Simulation summary

According to r2SCAN meta-GGA, CrAlO3 (R-3, #148) has a ρ of 4.64 g/cm^3, a decomposition energy (negative if stable) of 17 meV/atom and a cohesive energy per atom of 5.98 eV atom⁻¹.
At the r2SCAN meta-GGA level, the (001) surface of MgGa2O4 (P4122) (remark: may be polar) shows a surface energy of 2.24 J/m^2.
According to r²SCAN+rVV10, Bi3Sr8AsTe2 (C2, #5) has an average volume per atom of 35.1 Å³/atom.
At the r2SCAN meta-GGA level, ZGP (ZnGeP2) (P-4m2, #115) shows a magnetization M of 0.00 μB/atom.
At the r2SCAN meta-GGA level, VMgO2(201) (P2/c, #13) (remark: may be polar) shows a surface energy of 1.62 J/m^2.
According to r2SCAN meta-GGA, FeMo19Si40 (C222, #21) has a B0 of 216 GPa.
At the r²SCANh level, SrAgAs (P63/mmc) shows a ΔHf of -0.95 eV atom⁻¹.
According to r²SCAN+U, Rh2Ni5O8 (P-1, #2) has a magnetization M of 0.00 μB/atom.
At the r2SCAN meta-GGA level, Ta29AsN50 (Amm2) (no spin) shows a ΔHf of -1.20 eV atom⁻¹.
At the HSE06 hybrid DFT level, La2Ba3Si3O12 (Ia-3d, #230) shows a calculated bandgap of 3.86 eV.
At the r2SCAN meta-GGA level, MoTaB2 (P21/m, #11) shows a ΔHf of -0.70 eV atom⁻¹.
According to r2SCAN meta-GGA, interstitial He in AuTi2 (I4/mmm, #139) has a binding energy of an extra helium atom to the host lattice of -2.93 eV, an excess volume of the cell with one added He atom over the pristine cell of 8.8 Å^3 and a change in total magnetic moment of the cell on adding one He atom of 0.00 μ_B.
At the HSE06 hybrid DFT level, TaAcO4 (C2/c, #15) shows a calculated bandgap of 5.83 eV.
According to DD-RSH-CAM with spin-orbit coupling, Al3Li3SbAsTe2Br2 (Pmm2, #25) has a calculated bandgap difference (lowest direct − fundamental, DD-RSH-CAM) of 0.00 eV.
According to r²SCAN+rVV10, the (01-12) surface of AgAu2TaTe4 (P3m1) (remark: perhaps lowered by a distortion) has a surface energy of 0.30 J/m^2.
At the r2SCAN meta-GGA level, RuOF2 (C2/c, #15) shows a ΔHf of -1.65 eV atom⁻¹.
According to a learned potential, on a structure that the potential relaxed and DFT didn't, Ga2Ba2O5 (Imma, #74) has an equilibrium volume V0 from ML force field relaxation only (no DFT relaxation) of 14.22 Å³/atom, an energy of formation ΔEf from a machine-learned interatomic potential at the geometry optimized with that potential rather than DFT of -2.612 eV atom⁻¹ and a MLIP energy above competing phases (MLIP-relaxed structure, no DFT relaxation) of 97 meV/atom.
At the r2SCAN meta-GGA level, TaGa2Mg2Lu3O12 (I41/a, #88) shows a ΔHf of -3.10 eV atom⁻¹.
At the the study of doping limits (r²SCAN+rVV10, against HSE06's band edges) level, MgCu2Na2Si2Se6 (C2, #5) shows an E_pin(p-type) − E_VBM of 0.67 eV, an upper limit of the Fermi level under n-type doping, measured down from the CBM of 1.51 eV and a lower of the n-type and p-type doping limits of 0.67 eV.
At the r²SCAN+rVV10 level, TbBiTe (P4/nmm) shows a ΔHf of -1.22 eV atom⁻¹.
According to r²SCAN+rVV10, Sc5SeS4 (R-3m, #166) has a G of 57 GPa and an elastic modulus of 146 GPa.
According to r2SCAN meta-GGA, Ga5CuO8(111) (F-43m, #216) has a surface energy of 1.04 J/m^2.
At the HSE06 hybrid DFT level, CuTm3GeS7 (P63, #173) (remark: 4f levels left out) shows a calculated bandgap of 2.70 eV.
At the r²SCAN+rVV10 level, Sn2HgYbP2 (P-3m1, #164) (face: (0 0 1)) shows a weighted surface energy of the Wulff shape of 0.43 J/m^2, an elongation of the crystal's equilibrium form of 1 and a proportion of the equilibrium crystal habit covered by {0001} faces of 28 %.